Simulation summary

Zr3Pt4P4 (space group I-42m) | r²SCAN | harmonic mean of the directional hole effective masses 0.291 m₀
CsAlBiH (space group P3m1) | HSE06 (remark: doubtful) | harmonic mean of the directional hole effective masses 0.143 m₀
monoclinic Ra3Sr3S5O (space group Cm, No. 8) | LDA | harmonic mean of the directional hole effective masses 0.614 m₀
monoclinic Hf2GePtS8 (space group C2/m, No. 12) | GLLB-SC | harmonic mean of the directional hole effective masses 0.738 m₀
BaCa3SbTe2Cl (space group Immm) | GGA-PBEsol | harmonic mean of the directional hole effective masses 0.276 m₀ | GH 19.86 GPa | aggregate Young's modulus Y (VRH) 49.54 GPa | maximum zone-centre vibrational frequency of the computational cell 182.0 cm-1 | Poisson's ratio from the Hill-averaged bulk and shear moduli 0.247 | longitudinal wave speed cL in a polycrystal 3.748 km/s
monoclinic SrZrAs2O8 (space group C2/m, No. 12) | GGA-PBEsol (remark: doubtful) | harmonic mean of the directional hole effective masses 4.242 m₀
triclinic In2Ga4NP4As (space group P1, No. 1) | GAM | harmonic mean of the directional hole effective masses 0.266 m₀ | alloy formation enthalpy from the R3 parent compounds In6NP4As and Ga6NP4As -6.080 meV per atom
trigonal BaTiAsPS8 (space group P3, No. 143) | GGA-PBEsol | harmonic mean of the directional hole effective masses 0.954 m₀ | alloy formation enthalpy from the P-3 parent compounds BaTiP2S8 and BaTiAs2S8 1.061 meV per atom